r2SCAN molecular dynamics predicts that the recoil ejection of GeCl from the surface of (100)-oriented Ge slab with a 2×1 reconstruction and every dimer atom singly terminated by Cl (COM kick to GeCl along the outward normal, E_recoil = 6.496 eV, 3 Ge-Ge bonds to slab, group's Ge at depth 2.03 Å from topmost atom, A_cell = 1.28 nm², T = 0 K, one run) has a change in GeCl height from 0 to 15.89 fs of 0.530 Å, a change in GeCl height from 0 to 32.88 fs of 1.03 Å, a change in GeCl height from 0 to 52.23 fs of 1.50 Å, a change in GeCl height from 0 to 79.9 fs of 2.07 Å, a change in GeCl height from 0 to 106.51 fs of 2.57 Å and a change in GeCl height from 0 to 133.06 fs of 3.00 Å.